Simulation summary

* amorphous In-Zn oxide (In:Zn = 1:5), O atom (bonded to 1 In and 3 Zn at 1.97 to 2.18 Å) (the lower in coupling of 2 such), defect-free, quenched sample 3: r2SCAN (remark: such values missed their lab check; a learned potential made the glass) quadrupole coupling C_Q of ¹⁷O 1.59 MHz, field-gradient asymmetry η 0.21
* amorphous In-Zn mixed oxide with a molar In-to-Zn ratio of 2:1, O atom (bonded to 4 In; 3.06 Å from the defect) at an O vacancy holding two H (charge +2; as one H on metal and a hydroxyl; the missing O was bonded to 3 In and 1 Zn; nearest metals In at 2.1 Å, In at 2.1 Å, In at 2.6 Å, Zn at 2.9 Å and In at 3.2 Å): LAK on r2SCAN geometries (remark: such values missed their lab check; a learned potential made the glass; the sign means little, as η is near 1) quadrupole coupling C_Q of ¹⁷O 1.86 MHz
* amorphous oxide with a metal composition of In:Ga:Zn = 4:1:1, O atom (bonded to 3 In; 3.98 Å from the defect) at interstitial H (charge -1; as a hydroxyl; nearest metals Zn at 2.4 Å, In at 2.5 Å, Zn at 2.7 Å, In at 2.8 Å and In at 3.0 Å): r2SCAN (remark: such values missed their lab check; a learned potential made the glass; it may ionize in a larger cell; metals trap two of the electrons, and in HSE06 such forms are almost never as stable as charge +1) quadrupole coupling C_Q of ¹⁷O 5.17 MHz, field-gradient asymmetry η 0.69
* amorphous In-Ga mixed oxide with a molar In-to-Ga ratio of 2:1, O atom (of a hydroxyl; neighbours Ga at 1.99 Å (which has 5 O), Ga at 2.01 Å (6 O), In at 2.31 Å (6 O); H at 1.022 Å; 1.02 Å from the defect) at interstitial H (charge +1; as a hydroxyl; nearest metals Ga at 2.4 Å, Ga at 2.4 Å, Ga at 2.4 Å, In at 2.8 Å and In at 2.9 Å): r2SCAN (remark: such values missed their lab check; a learned potential made the glass; the sign means little, as η is near 1) quadrupole coupling C_Q of ¹⁷O -2.96 MHz, field-gradient asymmetry η 1
* amorphous InGaZnO4 cooled from the melt at 3 K/ps, O atom (bonded to 3 Ga; 2.52 Å from the defect) at an O vacancy with one H 4.4 Å away (charge +1; as H on metal; the missing O was bonded to 2 Ga and 1 Zn; the metals nearest to the vacant site are Ga at 1.8 Å, Ga at 2.0 Å, Zn at 2.7 Å, Zn at 2.9 Å and Zn at 3.2 Å): r2SCAN (remark: such values missed their lab check; a learned potential made the glass) quadrupole coupling C_Q of ¹⁷O 4.94 MHz, field-gradient asymmetry η 0.47
* amorphous In-Ga mixed oxide with a molar In-to-Ga ratio of 1:5, O atom (bonded to 3 Ga; 2.46 Å from the defect) at interstitial H (charge -1; as a hydroxyl; nearest metals Ga at 2.4 Å, Ga at 2.6 Å, Ga at 2.7 Å, Ga at 2.7 Å and Ga at 2.8 Å): r2SCAN (remark: such values missed their lab check; a learned potential made the glass; metals trap two of the electrons, and in HSE06 such forms are almost never as stable as charge +1) quadrupole coupling C_Q of ¹⁷O 4.94 MHz, field-gradient asymmetry η 0.54
* amorphous Ga-Zn mixed oxide with a molar Ga-to-Zn ratio of 2:1, O atom (bonded to 3 Ga and 1 Zn; 3.59 Å from the defect) at an O vacancy (charge +2; the missing O was bonded to 3 Ga; nearest metals Ga at 2.7 Å, Ga at 2.7 Å, Ga at 3.3 Å, Zn at 3.3 Å and Ga at 3.3 Å): LAK on r2SCAN geometries (remark: such values missed their lab check; a learned potential made the glass) quadrupole coupling C_Q of ¹⁷O 4.37 MHz
* amorphous Ga-Zn mixed oxide with a molar Ga-to-Zn ratio of 1:2, O atom (bonded to 1 Ga and 2 Zn at 1.85 to 2.00 Å), defect-free, quenched sample 7: r2SCAN (remark: such values missed their lab check; a learned potential made the glass) quadrupole coupling C_Q of ¹⁷O 4.32 MHz, field-gradient asymmetry η 0.50
* amorphous oxide with a metal composition of In:Ga:Zn = 2:3:1, O atom (bonded to 2 In, 1 Ga and 1 Zn at 1.98 to 2.21 Å), defect-free, quenched sample 8: HSE06 on r2SCAN geometries (remark: such values missed their lab check; a learned potential made the glass) quadrupole coupling C_Q of ¹⁷O -2.78 MHz
* amorphous oxide with a metal composition of In:Ga:Zn = 2:1:2, O atom (bonded to 2 In and 2 Zn; 3.37 Å from the defect) at interstitial H (charge +1; as a hydroxyl; nearest metals In at 2.6 Å, Zn at 2.7 Å, In at 2.7 Å, Ga at 2.7 Å and In at 3.0 Å): r2SCAN (remark: such values missed their lab check; a learned potential made the glass) quadrupole coupling C_Q of ¹⁷O -1.14 MHz, field-gradient asymmetry η 0.52
* amorphous Ga-Zn mixed oxide with a molar Ga-to-Zn ratio of 5:1, O atom (bonded to 3 Ga; 3.66 Å from the defect) at an O vacancy holding one H (charge +1; as H on metal; the missing O was bonded to 3 Ga; nearest metals Ga at 1.7 Å, Ga at 2.7 Å, Ga at 2.8 Å, Ga at 3.1 Å and Ga at 3.4 Å): HSE06 on r2SCAN geometries (remark: such values missed their lab check; a learned potential made the glass) quadrupole coupling C_Q of ¹⁷O 5.10 MHz
* amorphous In-Ga-Zn oxide (In:Ga:Zn = 1:4:1), O atom (bonded to 1 In, 1 Ga and 1 Zn at 1.82 to 2.14 Å), defect-free, quenched sample 8: r2SCAN (remark: such values missed their lab check; a learned potential made the glass) quadrupole coupling C_Q of ¹⁷O 5.41 MHz, field-gradient asymmetry η 0.41
* amorphous oxide with a metal composition of In:Ga:Zn = 2:1:3, O atom (bonded to 1 In, 1 Ga and 2 Zn at 1.90 to 2.20 Å), defect-free, quenched sample 6: r2SCAN (remark: such values missed their lab check; a learned potential made the glass) quadrupole coupling C_Q of ¹⁷O 2.40 MHz, field-gradient asymmetry η 0.70
* amorphous In-Ga mixed oxide with a molar In-to-Ga ratio of 1:2, O atom (bonded to 1 In and 2 Ga at 1.87 to 2.11 Å), defect-free, quenched sample 3: HSE06 on r2SCAN geometries (remark: such values missed their lab check; a learned potential made the glass) quadrupole coupling C_Q of ¹⁷O 6.32 MHz
* amorphous Ga-Zn mixed oxide with a molar Ga-to-Zn ratio of 1:1, O atom (bonded to 2 Ga and 2 Zn at 1.86 to 2.48 Å), defect-free, quenched sample 5: r2SCAN (remark: such values missed their lab check; a learned potential made the glass; the sign means little, as η is near 1) quadrupole coupling C_Q of ¹⁷O 3.57 MHz, field-gradient asymmetry η 0.91
* non-crystalline Ga2O3, O atom (bonded to 3 Ga; 2.65 Å from the defect) at an O vacancy with one H 2.3 Å away (charge -1; as H on metal; the missing O was bonded to 3 Ga; the metals nearest to the vacant site are Ga at 1.0 Å, Ga at 1.7 Å, Ga at 3.0 Å, Ga at 3.5 Å and Ga at 3.6 Å): r2SCAN (remark: such values missed their lab check; a learned potential made the glass; metals trap two of the electrons; includes a lasting rearrangement of the glass) quadrupole coupling C_Q of ¹⁷O 6.18 MHz, field-gradient asymmetry η 0.21
* amorphous In2O3, O atom (bonded to 4 In at 2.12 to 2.36 Å), defect-free, quenched sample 6: r2SCAN (remark: such values missed their lab check; a learned potential made the glass) quadrupole coupling C_Q of ¹⁷O 1.70 MHz, field-gradient asymmetry η 0.57
* amorphous oxide with a metal composition of In:Ga:Zn = 1:3:2, O atom (bonded to 1 In and 2 Ga; 2.94 Å from the defect) at interstitial H (charge -1; as H on metal; nearest metals In at 1.8 Å, In at 2.3 Å, Ga at 2.4 Å, Ga at 2.7 Å and Ga at 3.1 Å): LAK on r2SCAN geometries (remark: such values missed their lab check; a learned potential made the glass; usually not the lowest form at this charge; includes a lasting rearrangement of the glass) quadrupole coupling C_Q of ¹⁷O 5.09 MHz
* amorphous In-Ga-Zn oxide (In:Ga:Zn = 5:1:3), O atom (bonded to 2 In and 2 Zn at 2.01 to 2.22 Å), defect-free, quenched sample 6: HSE06 on r2SCAN geometries (remark: such values missed their lab check; a learned potential made the glass) quadrupole coupling C_Q of ¹⁷O 2.49 MHz
* amorphous oxide with a metal composition of In:Ga:Zn = 1:3:6, O atom (bonded to 2 Ga and 2 Zn at 1.88 to 2.13 Å), defect-free, quenched sample 6: r2SCAN (remark: such values missed their lab check; a learned potential made the glass) quadrupole coupling C_Q of ¹⁷O -4.02 MHz, field-gradient asymmetry η 0.27
* amorphous In-Ga mixed oxide with a molar In-to-Ga ratio of 1:1, O atom (bonded to 2 In and 1 Ga at 1.83 to 2.14 Å), defect-free, quenched sample 7: HSE06 on r2SCAN geometries (remark: such values missed their lab check; a learned potential made the glass) quadrupole coupling C_Q of ¹⁷O 4.46 MHz
* amorphous oxide with a metal composition of In:Ga:Zn = 3:1:1, O atom (bonded to 2 In and 1 Zn; 3.31 Å from the defect) at an O vacancy (charge 0; the missing O was bonded to 2 In and 1 Ga; nearest metals In at 1.4 Å, Ga at 1.8 Å, In at 2.9 Å, In at 3.3 Å and Zn at 3.5 Å): LAK on r2SCAN geometries (remark: such values missed their lab check; a learned potential made the glass; includes a lasting rearrangement of the glass) quadrupole coupling C_Q of ¹⁷O 4.17 MHz
* amorphous oxide with a metal composition of In:Ga:Zn = 5:1:6, O atom (bonded to 3 In and 1 Zn; 2.91 Å from the defect) at an O vacancy with one H 3.3 Å away (charge -1; as H on metal; the missing O was bonded to 2 In and 2 Zn; the metals nearest to the vacant site are In at 1.6 Å, Zn at 1.8 Å, Zn at 2.0 Å, Zn at 2.3 Å and Zn at 3.6 Å): LAK on r2SCAN geometries (remark: such values missed their lab check; a learned potential made the glass; it may ionize in a larger cell; metals trap two of the electrons, and in HSE06 such forms are almost never as stable as charge +1) quadrupole coupling C_Q of ¹⁷O -1.20 MHz
* amorphous In-Ga-Zn oxide (In:Ga:Zn = 3:2:1), O atom (bonded to 3 In and 1 Ga; 3.45 Å from the defect) at an O vacancy (charge +2; the missing O was bonded to 1 In, 2 Ga and 1 Zn; nearest metals Zn at 2.4 Å, Ga at 2.5 Å, In at 2.8 Å, Ga at 2.9 Å and Ga at 3.5 Å): LAK on r2SCAN geometries (remark: such values missed their lab check; a learned potential made the glass) quadrupole coupling C_Q of ¹⁷O -3.60 MHz
* amorphous In-Zn mixed oxide with a molar In-to-Zn ratio of 5:1, O atom (bonded to 3 In; 2.95 Å from the defect) at interstitial H (charge -1; as H on metal; nearest metals In at 1.9 Å, In at 2.0 Å, In at 2.9 Å, In at 3.1 Å and In at 3.3 Å): LAK on r2SCAN geometries (remark: such values missed their lab check; a learned potential made the glass; usually not the lowest form at this charge; includes a lasting rearrangement of the glass) quadrupole coupling C_Q of ¹⁷O 3.03 MHz
* amorphous In-Zn mixed oxide with a molar In-to-Zn ratio of 1:1, O atom (bonded to 3 In and 1 Zn at 1.89 to 2.48 Å), defect-free, quenched sample 7: HSE06 on r2SCAN geometries (remark: such values missed their lab check; a learned potential made the glass) quadrupole coupling C_Q of ¹⁷O 3.03 MHz
* amorphous oxide with a metal composition of In:Ga:Zn = 1:2:1, O atom (bonded to 2 Ga and 1 Zn; 2.83 Å from the defect) at an O vacancy with one H 3.9 Å away (charge -1; as H on metal; the missing O was bonded to 1 In and 2 Ga; the metals nearest to the vacant site are In at 1.4 Å, Ga at 1.7 Å, Zn at 2.2 Å, Ga at 2.8 Å and Zn at 3.6 Å): HSE06 on r2SCAN geometries (remark: such values missed their lab check; a learned potential made the glass; metals trap two of the electrons, and in HSE06 such forms are almost never as stable as charge +1) quadrupole coupling C_Q of ¹⁷O 4.35 MHz
* amorphous In-Zn mixed oxide with a molar In-to-Zn ratio of 1:2, O atom (bonded to 1 In and 3 Zn; 3.23 Å from the defect) at an O vacancy (charge 0; the missing O was bonded to 3 In and 2 Zn; nearest metals Zn at 1.6 Å, In at 1.9 Å, In at 2.4 Å, Zn at 2.4 Å and In at 2.7 Å): HSE06 on r2SCAN geometries (remark: such values missed their lab check; a learned potential made the glass; includes a lasting rearrangement of the glass) quadrupole coupling C_Q of ¹⁷O 1.98 MHz